DFT results

* Bi adatom on a free-standing h-BN monolayer with a 21.8° 5-7 grain boundary with N-N bonds, at the site where it settles coming from above: r2SCAN+rVV10 (remark: this method missed its lab check) height relative to the layer mid-plane (negative below) 3.45 angstrom